Calculated properties

[DFT (PBEsol)] MoIr [Pnma], -2% uniaxial strain along [001]: calculated band gap = 0.00 eV; vs observed: unstrained MoIr (Pmma): band gap 0 eV (a metal, no gap)
[DFT (PBEsol)] ZnN6 [C2, monoclinic], under biaxial strain of +2.4% in the (010) plane: calculated band gap = 3.26 eV
[evGW0@r²SCAN] lithium hexafluorostannate [P321, trigonal], under biaxial strain of +2% in the (10-10) plane: calculated band gap = 10.68 eV
[HSE06 hybrid DFT] SnSi2O6 [C222, orthorhombic], C222-ordered, unlike-pair fraction 67%: calculated band gap = 5.21 eV